First-principles data

| compound | symmetry | case | theory | ionization potential [eV] |
|---|---|---|---|---|
| GaAlO3 | R-3 | (0001) surface, 8.9 Å film | HSE06@PBE | 7.88 |
| 3C-SiC | F-43m, no. 216 | (1 1 0) face, 10.8 Å film, hydrogen-capped | PBE | 5.07 |